Calculated properties

SrRhO6I (space group P312) by r²SCAN => min. optical phonon freq. at Γ (imag. as negative) 128.7 cm-1, average high-frequency dielectric constant 4.376, polarization-averaged long-wavelength refractive index 2.092, birefringence Δn (n_e − n_o) -0.496
TaRhCo (space group P6_3/mmc), +3% (0001) biaxial strain by HSE => min. optical phonon freq. at Γ (imag. as negative) 73.44 cm-1
CdZnSn2As4 (space group I-4), P = 6 GPa by PBE0-1/3 => average volume per atom 24.5 Å3/atom
Sc2GaAl3P6 (space group P31m) by HSE => enthalpy of formation -0.78 eV atom⁻¹